Calculated properties

Crystal; Space group; System; Functional; Result; measured
Zr2TaTe6; C2/m, #12; -; rev-vdW-DF2; volume 28.7 Å³/atom; -
LaCu3Fe4O12(100); Im-3, #204; -; r2SCAN; surface energy 1.31 J/m2; -
Cd3BeTe4(110); I-42m, #121; -; band alignment in G0W0 (on r2SCAN's bands); "ionisation energy by G0W0 at the most stable face 6.36 eV; electron affinity by G0W0 4.03 eV"; -
CaRh2B2; I4/mmm, #139; -; r2SCAN; "density 6.07 g/cm³; cohesive energy 5.70 eV/atom; states at Fermi level 0.087 per eV per atom"; -
tetragonal chalcocite (Cu2S); -; -; HSE06; calculated band gap 1.78 eV; Cu2S (P21/c): band gap 1.2 eV (indirect)
Sc3ZnO(100); Pm-3m, #221; -; r2SCAN; adsorption energy of whole H2 in r2SCAN -0.38 eV; -
NiTiTe2; Cmce, #64; -; r2SCAN+rVV10; formation energy -0.67 eV/atom; -
BaPd5As3; Cmcm, #63; -; r2SCAN; bulk modulus 109 GPa; -
ZnBeSi2N4; I-4, #82; -; r2SCAN+rVV10; "elongation of the equilibrium shape 1.03; flatness of the equilibrium shape 1; share of the equilibrium shape on its main form of face 62 %; mean surface energy of the equilibrium shape 2.75 J/m²; formation energy of a 5 nm particle -0.984 eV per atom; sphericity of the equilibrium shape 0.91"; -
Cd2ZnTe3; Cc; -; HSE06; calculated least direct gap 1.70 eV; -
CaSi2B2O8(1-10); P-1, #2; -; HSE06, as a correction to r2SCAN; "electron affinity by HSE06 -0.83 eV; ionisation energy by HSE06 7.21 eV"; -
Ba2SnTe3; C2/c, #15; -; G₀W₀@r2SCAN (with r2SCAN's spin-orbit coupling added); "calculated least direct gap by G0W0 with spin-orbit coupling 2.60 eV; calculated excess of the least direct gap over the band gap by G0W0 with spin-orbit coupling 0.02 eV"; -
AuCu3-type YIn3; Pm-3m; -; r2SCAN; mean energy of a set of vacancies 0.65 eV; -
SrNiAl2(010); Cmcm, #63; ISPIN = 1; r2SCAN; work function 2.25 eV; -
TlCrO3; Pnma; -; r2SCAN+U; "density 9.11 g/cm³; energy above competing phases 50 meV/atom"; -
AsSe2; C2, #5; -; r2SCAN+D4; volume 27.1 Å³/atom; -